Computed values

a-In–Ga–Zn–O with cation ratio In:Ga:Zn = 1:3:2, Ga atom (bonded to 5 O; 2.86 Å from the defect) at interstitial H (charge -1; as H on metal; nearest metals Zn at 1.6 Å, Ga at 2.2 Å, Zn at 2.7 Å, Ga at 2.9 Å and In at 3.0 Å) / LAK on r2SCAN geometries (remark: such values missed their lab check; a learned potential made the glass; usually not the lowest form at this charge) / C_Q (e²qQ/h) of ⁷¹Ga: -12.0 MHz
non-crystalline Ga2O3, Ga atom (bonded to 5 O; 3.36 Å from the defect) at an O vacancy holding two H (charge 0; as two H on metals; the missing O was bonded to 4 Ga; nearest metals Ga at 1.8 Å, Ga at 2.1 Å, Ga at 2.2 Å, Ga at 2.3 Å and Ga at 3.2 Å) / HSE06 on r2SCAN geometries (remark: such values missed their lab check; a learned potential made the glass) / C_Q (e²qQ/h) of ⁷¹Ga: -16.0 MHz